DFT results

According to r2SCAN, slip by 1/6[11-2] on (111) in Si (Fd-3m) (in the glide set, with 10×10²⁰ free holes per cm³) (remark: not checked against measurements) has an unstable SFE with out-of-plane relaxation only of 1603 mJ/m², a fraction of the full slip at which the generalized stacking fault energy peaks, relaxed only along the normal of 0.5, a τ_max (relaxed only along the normal) of 22.19 GPa and a generalized stacking fault energy (GSFE) at the end of the slip path, relaxed only normal to the fault plane of 44.0 mJ/m².
According to DD-PBE0, N on O's site in amorphous Ga2O3 (at an O site originally bonded to Ga at 1.85 Å, Ga at 1.85 Å, Ga at 1.96 Å) (remark: a learned potential made the glass; not checked against measurements, and a related check on crystals missed; a single hole may be bound too weakly; one site in one model) has an E_c − ε(0/1+) of 2.18 eV, an E_c − ε(1-/0) of 1.71 eV, an ε(0/1+) − E_v of 2.80 eV and an ε(1-/0) − E_v of 3.27 eV.
According to r2SCAN, an O atom (bonded to 1 Ga and 3 Zn at 1.87 to 2.25 Å) in amorphous In-Ga-Zn oxide (In:Ga:Zn = 1:3:6) (defect-free, quenched sample 3) (remark: such values missed their lab check; a learned potential made the glass) has a ¹⁷O QCC (C_Q) of -4.39 MHz and a quadrupole asymmetry parameter η of 0.67.
According to B2GP-PLYP-D3(BJ)//ωB97X-D3(BJ), the gas-phase ion-pair formation e⁻ + RuI(CO)4 → RuI(CO)3⁻ + CO⁺ + e⁻ (remark: not checked against measurements) has an E_th (thermochemical, 0 K) of 12.05 eV.
At the DD-r²SCAN level, Ru at a substitutional site in germanium (total spin moment of 0 μB in the 0 charge state and 1 μB in the -1 charge state) (remark: one charge would lose its carrier to a band; such values missed their lab check) shows a lattice relaxation energy in charge state 0, starting from the relaxed structure of charge state -1 of 0.09 eV, a dimensionless Huang–Rhys coupling constant S for the defect relaxing in charge state 0 from its charge -1 geometry of 7.4, an effective phonon energy at charge 0, 0/-1 configuration coordinate of 12 meV, a lattice relaxation energy in charge state -1, starting from the relaxed structure of charge state 0 of 0.01 eV, a dimensionless Huang–Rhys coupling constant S for the defect relaxing in charge state -1 from its charge 0 geometry of 1.3 and an effective phonon energy at charge -1, 0/-1 configuration coordinate of 11 meV.
At the scalar-relativistic MP2 level, an isolated neutral B–K atom pair (lowest potential curve found, separated-atom asymptote set to zero) (remark: not checked against measurements) shows a V(r = 2.2 Å) of -0.224 eV.
At the r2SCAN level, a Zn atom (bonded to 4 O; to 5 O without the defect; 2.26 Å from the defect) at an O vacancy (charge +2; the missing O was bonded to 2 In and 2 Zn; nearest metals Zn at 2.3 Å, Zn at 3.1 Å, In at 3.1 Å and In at 3.2 Å) in amorphous InGaZnO4 of low density (5.24 g/cm³) (remark: such values missed their lab check; a learned potential made the glass) shows a ⁶⁷Zn quadrupole coupling constant (C_Q) of 29.0 MHz and a quadrupole asymmetry parameter η of 0.39.
At the HSE06 level, interstitial O in amorphous In-Ga-Zn oxide (In:Ga:Zn = 1:1:2) (at a site where it rests at charge 0 as a peroxide ion, with O bonded to Ga at 1.93 Å, In at 2.19 Å, and O bonded to In at 2.07 Å, Zn at 2.20 Å) (remark: a learned potential made the glass; not checked against measurements, and a related check on crystals missed; the RPA puts such levels lower in energy; one site in one model) shows an E_c − ε(2-/0) of 0.93 eV.